Calculated properties

Calculations on Ag2CdSiTeSe3 [Cm] with r2SCAN+rVV10 and r2SCAN (remark: signs depend on the cell's orientation) yield a piezoelectric constant e11 of 0.03 C m⁻², a piezoelectric constant e12 of 0.14 C m⁻², a piezoelectric constant e13 of 0.08 C m⁻², a piezoelectric constant e15 of 0.21 C m⁻², a piezoelectric constant e24 of -0.21 C m⁻² and a piezoelectric constant e26 of -0.01 C m⁻². With r²SCAN, we obtain for 2H-copper aluminum oxide [P63/mmc] a Δa/a (%) per 1% ΔV/V of 0.41 and a percentage lattice strain Δc/c at 1% volume dilatation of 0.18. With r2SCAN+rVV10 and r2SCAN, we obtain for Tl2ZrSe3 [P21/m] an average longitudinal optical (LO) phonon energy of 20 meV. Calculations on CuScSnS4 [Imma] with r²SCAN (remark: may be too low, without LO-TO splitting) yield a phonon cutoff frequency of 388 cm⁻¹. Calculations on SbB2O4F [P32] with r²SCAN yield a single-axis rms displacement u_rms (Sb, 298 K) of 0.075 Å, a single-axis rms displacement u_rms (B, 298 K) of 0.074 Å, a single-axis rms displacement u_rms (O, 298 K) of 0.084 Å and a single-axis rms displacement u_rms (F, 298 K) of 0.121 Å. Calculations on Li2Si [R-3m] with HSE06 with spin–orbit coupling yield an intrinsic carrier concentration at room temperature of 3.9e+21 cm⁻³, an intrinsic carrier concentration at 600 K of 4e+21 cm⁻³ and an intrinsic carrier concentration at 900 K of 4e+21 cm⁻³. With r2SCAN with spin–orbit coupling, we obtain for hole carriers in BiGaCl4 [C2/c] a 300 K Seebeck coefficient when doped to 1e+18 carriers per cubic centimeter of 649 μV K⁻¹, a 300 K Seebeck coefficient when doped to 1e+19 carriers per cubic centimeter of 451 μV K⁻¹, a 300 K Seebeck coefficient when doped to 1e+20 carriers per cubic centimeter of 264 μV K⁻¹ and a 300 K Seebeck coefficient when doped to 1e+21 carriers per cubic centimeter of 114 μV K⁻¹. With r²SCAN, we obtain for Mg2Rh3O8 [C2/m] (for T = 300 K) a size of cubic forces relative to harmonic forces in per cent for classical thermal motion of 17, a percent 4-phonon contribution to τ⁻¹ of heat-carrying phonons of 3 and a Wigner coherence term as a percentage of total κL of 2. With r2SCAN+rVV10, we obtain for Cs3ZnBr5 [I4/mcm] an rms displacement of Cs along c at 298 K of 0.179 Å, an rms displacement of Cs perpendicular to c at 298 K of 0.170 Å, an rms displacement of Zn along c at 298 K of 0.141 Å, an rms displacement of Zn perpendicular to c at 298 K of 0.164 Å, an rms displacement of Br along c at 298 K of 0.177 Å and an rms displacement of Br perpendicular to c at 298 K of 0.183 Å. Calculations on Ca2Ga2SiO6(OH)2 [I-42m] with r²SCAN yield a piezoelectric stress coefficient e33 maximized over crystal orientation of 0.20 C m⁻², a highest longitudinal piezoelectric charge constant d of 2.1 pC/N, a largest piezoelectric shear constant d of 4.4 pC/N, an unsigned hydrostatic piezo coefficient dh of 0.0 pC/N, a maximum longitudinal piezoelectric voltage coefficient of 31.5 mV m/N and a largest squared thickness coupling factor of 0.4 %. Calculations on Cr3Ti4(PO4)6 [P-1] with r2SCAN+U yield an energy above hull (E_hull) of 21 meV atom⁻¹ and a mass density of 3.55 g/cm³. With r2SCAN and PBEsol+U, we obtain for Mn4Si7 [P-4c2] a strongest infrared line wavenumber of 445 cm⁻¹, an IIR of the strongest band of 5581 km/mol, an IR intensity summed over all modes of 21562 km/mol and a largest ωLO among the polar modes of 543 cm⁻¹.